Calculated properties

compound & case & theory & remark & result \\
\hline
a-InGaZnO (In:Ga:Zn = 2:1:3) & Zn atom (bonded to 4 O at 1.92 to 2.10 Å), no defects, quench #3 & HSE06 on r2SCAN geometries & such values missed their lab check; a learned potential made the glass & quadrupole coupling C_Q of ⁶⁷Zn -25.7 MHz \\
amorphous Ga-Zn-O with Ga:Zn = 1:1 & Zn atom (bonded to 4 O; to 5 O without the defect; 2.70 Å from the defect) at an O vacancy (charge +2; the missing O was bonded to 1 Ga and 3 Zn; nearest metals Ga at 2.2 Å, Zn at 2.7 Å, Zn at 2.8 Å, Zn at 2.8 Å and Zn at 3.1 Å) & HSE06 on r2SCAN geometries & such values missed their lab check; a learned potential made the glass; includes a lasting rearrangement of the glass & quadrupole coupling C_Q of ⁶⁷Zn -17.4 MHz \\
amorphous Ga-Zn-O with Ga:Zn = 1:5 & Zn atom (bonded to 4 O; 3.18 Å from the defect) at an O vacancy holding one H (charge -1; as H on metal; the missing O was bonded to 2 Ga and 1 Zn; nearest metals Ga at 1.4 Å, Ga at 1.6 Å, Zn at 1.7 Å, Zn at 3.2 Å and Zn at 3.3 Å) & r²SCAN & such values missed their lab check; a learned potential made the glass; it may ionize in a larger cell; metals trap two of the electrons, and in HSE06 such forms are almost never as stable as charge +1 & quadrupole coupling C_Q of ⁶⁷Zn 15.2 MHz; field-gradient asymmetry η 0.72 \\
a-InGaZnO (In:Ga:Zn = 1:3:6) & Zn atom (bonded to 4 O at 1.91 to 2.07 Å), no defects, quench #6 & HSE06 on r2SCAN geometries & such values missed their lab check; a learned potential made the glass & quadrupole coupling C_Q of ⁶⁷Zn 30.9 MHz \\
amorphous In-Zn oxide (In:Zn = 1:5) & Zn atom (bonded to 4 O; 3.76 Å from the defect) at an O vacancy holding one H (charge +1; as H on metal; the missing O was bonded to 2 In and 2 Zn; nearest metals Zn at 1.9 Å, In at 2.2 Å, In at 2.4 Å, Zn at 2.7 Å and Zn at 3.6 Å) & LAK on r2SCAN geometries & such values missed their lab check; a learned potential made the glass & quadrupole coupling C_Q of ⁶⁷Zn 14.3 MHz \\
amorphous Ga-Zn-O with Ga:Zn = 1:2 & Zn atom (bonded to 4 O; 2.68 Å from the defect) at interstitial H (charge +1; as a hydroxyl; nearest metals Ga at 2.2 Å, Ga at 2.4 Å, Zn at 2.5 Å, Zn at 2.7 Å and Zn at 2.9 Å) & r²SCAN & such values missed their lab check; a learned potential made the glass; the sign means little, as η is near 1 & quadrupole coupling C_Q of ⁶⁷Zn -23.2 MHz; field-gradient asymmetry η 0.98 \\
amorphous In-Zn-O with In:Zn = 2:1 & Zn atom (neighbours O at 1.94, 1.94, 1.97 and 1.99 Å; nearest metal Zn at 2.94 Å; 3.94 Å from the defect) at an O vacancy (charge +2; the missing O was bonded to 4 In; nearest metals In at 2.4 Å, In at 2.4 Å, In at 2.7 Å, In at 2.9 Å and Zn at 3.6 Å) & r²SCAN & such values missed their lab check; a learned potential made the glass & quadrupole coupling C_Q of ⁶⁷Zn 21.7 MHz; field-gradient asymmetry η 0.57 \\
a-InGaZnO₄ (cooling rate 3 K/ps) & Zn atom (neighbours O at 1.93, 2.02, 2.04 and 2.25 Å; H at 1.82 Å; nearest metal In at 2.80 Å; 1.82 Å from the defect) at an O vacancy with one H 2.2 Å away (charge -1; as H on metal; the missing O was bonded to 1 In, 1 Ga and 2 Zn; the metals nearest to the vacant site are Ga at 1.7 Å, Zn at 1.8 Å, Zn at 2.3 Å, In at 2.4 Å and Zn at 2.9 Å) & HSE06 on r2SCAN geometries & such values missed their lab check; a learned potential made the glass; metals trap two of the electrons, and in HSE06 such forms are almost never as stable as charge +1 & quadrupole coupling C_Q of ⁶⁷Zn -19.5 MHz; field-gradient asymmetry η 0.18 \\
amorphous In-Zn-O with In:Zn = 1:3 & Zn atom (bonded to 4 O; 3.21 Å from the defect) at an O vacancy holding one H (charge -1; as H on metal; the missing O was bonded to 2 In and 1 Zn; nearest metals Zn at 1.9 Å, In at 2.1 Å, In at 2.2 Å, Zn at 2.6 Å and Zn at 2.9 Å) & LAK on r2SCAN geometries & such values missed their lab check; a learned potential made the glass; it may ionize in a larger cell; metals trap two of the electrons, and in HSE06 such forms are almost never as stable as charge +1 & quadrupole coupling C_Q of ⁶⁷Zn -14.5 MHz \\
amorphous In-Zn-O with In:Zn = 1:2 & Zn atom (bonded to 4 O at 1.94 to 2.05 Å) (the higher in coupling of 2 such), no defects, quench #5 & HSE06 on r2SCAN geometries & such values missed their lab check; a learned potential made the glass & quadrupole coupling C_Q of ⁶⁷Zn -12.2 MHz \\